A Na-for-Ga substitution in beta-Ga2O3 (space group C2/m) (4i site, CN = 6 (O), mean d = 1.99 Å) was studied in HSE06 hybrid DFT (remark: this charge state isn't settled), where its distance from the Na atom to its nearest neighbour, O (charge +3) equals 2.17 Å and its displacement of the Na atom from the lattice site (charge +3) equals 0.95 Å.
Within r2SCAN meta-GGA, a Na-for-Ti substitution in tetragonal perovskite BaTiO3 (remark: the perfect host is probably unstable at 0 K) is found to have a distance from the Na atom to its nearest neighbour, O (charge +1) of 2.17 Å and a displacement of the Na atom from the lattice site (charge +1) of 0.10 Å.